At the r²SCAN level, monocalcium aluminate in P2$_1$/m, #11 shows a net magnetization of 0.00 μB/atom.

At the PBEsol level, FeYSi in Pnma, #62 (remark: the magnetic order is undecided) shows a net magnetization of 0.00 μB/atom.

At the r2SCAN+rVV10 level, NbSeO$_4$ in P2$_1$/c, #14 shows a net magnetization of 0.00 μB/atom.

At the r2SCAN+rVV10 level, Au$_2$AgCs$_3$As$_2$ in C2/m, #12 shows a net magnetization of 0.00 μB/atom.